Computed values

When the hexagonal CaP(10-10)/monoclinic Nb2O5(100) interface is calculated with r2SCAN+rVV10, the W_sep is 1.57 J/m2, the shortest interatomic distance across the interface is 2.25 Å and the interfacial dipole energy is -1.60 eV.

We ran r2SCAN with hybrid band edges on a film of a-CaZrO3 on 4H-SiC (remark: a learned potential made the glass) and found that its valence band offset (barrier for holes) is 2.539 eV.

We ran HSE06 with spin–orbit coupling on In0.375Ga0.625P0.4375Sb0.5625/InAs on GaSb(001) and found that its conduction band step from the first layer to the second layer is -0.596 eV, its valence band step from the second layer to the first layer is 0.328 eV, its calculated bandgap of the first layer is 0.531 eV and its calculated bandgap of the second layer is 0.263 eV.

We ran r2SCAN+rVV10 with HSE06 band edges on the cubic La2Hf2O7(110)/cubic ScAuSn(110) heterojunction and found that its valence band step from the substrate to the film is -3.98 eV and its conduction band step from the substrate to the film is 1.77 eV.